formula; space group; system; theory; remark; vacancy trapping energy of interstitial bromine neglecting zero-point energy (positive when trapping is favorable) [eV]; Br–vacancy binding energy (relative to interstitial Br, positive for attraction, with r2SCAN ZPE correction) [eV]
dinickel silicide; Pnma; one Br atom captured by the Ni monovacancy, most stable inequivalent Ni site, Br coordinated by 9 Ni and 1 Si, one Si moved from its own site onto an Ni site; RPBE on rescaled r2SCAN geometries; "not checked against measurements; the whole cell distorts with the interstitial, so it may depend much on the cell's size; the small cell strains the interstitial, raising its energy; includes the vacancy's move to another kind of site"; 2.57; 2.57
TaN; P-6m2; Br trapped at a vacancy of N, Br next to 6 Ta and 8 N; RPBE on rescaled r2SCAN geometries; "not checked against measurements; the small cell strains the interstitial, raising its energy"; 7.81; 7.81